Calculated properties

| Formula | Space group | System | Theory | Remark | Surface energy σ [J/m²] |
|---|---|---|---|---|---|
| As2Fe2Sr(101) surface | I4/mmm | 3.7 Å thick film | PW91 | doubtful: it includes the strain energy of another functional's geometry | 1.1 |
| AsIn3PSb(100) surface | Imm2 | 10.9 Å thick film | revPBE+D3(BJ) | doubtful: it includes the strain energy of another functional's geometry | 0.8 |